Calculated properties

monoclinic Nb2MnTe4 in No. 12, parallel spin alignment
functional: PBEsol
magnetic moment: 0.58 Bohr magnetons per atom

hexagonal Hf2AlO in No. 194
functional: WC
single-crystal elastic constant C33: 235.8 GPa
single-crystal elastic constant C44: 104.0 GPa
Poisson's ratio from the Hill-averaged bulk and shear moduli: 0.264
longitudinal acoustic velocity (polycrystalline average): 5.048 km/s
isotropic aggregate V_S: 2.857 km/s
θ_D from the mean sound velocity: 381.4 K